Computed values

r2SCAN+rVV10 run on Tl₂PaBr₄F₂ (space group C2/m, no. 12) finished: splitting between the top valence band and the next same-spin band = 2.51 eV, E_VBM − E_VBM(opposite spin) = 2.54 eV
r2SCAN+U run on Mo₃O₄(PO₄)₃ (space group P1̄, no. 2) finished: shortest P–O distance = 1.50 Å, shortest Mo–O distance = 1.66 Å